Within rMS-RPBEl, Rh₃Cu₃Ni₂ (Amm2) (remark: doubtful: it includes the strain energy of another functional's geometry) is found to have an excess enthalpy over a mechanical mixture of Cmmm Rh₃Ni₅ and Cmmm Rh₃Cu₅ of 29.59 meV per atom.

Within SevenNet-0 (machine-learned potential), a (010) slab of HfNiP (Pnma) (3.7 Å thick film) is found to have an E_surf of 1.79 J m-2.